| crystal | system | method | remark | zinc-67 quadrupolar coupling C_Q [MHz] | EFG asymmetry parameter η |
|---|---|---|---|---|---|
| amorphous InGaZnO4 | Zn atom (bonded to 4 O; 3.68 Å from the defect) at interstitial H (charge +1; as a hydroxyl; nearest metals Ga at 2.4 Å, In at 2.5 Å, In at 2.7 Å, In at 2.9 Å and In at 3.0 Å) | DFT (r2SCAN) | such values missed their lab check; a learned potential made the glass | 33.9 | 0.44 |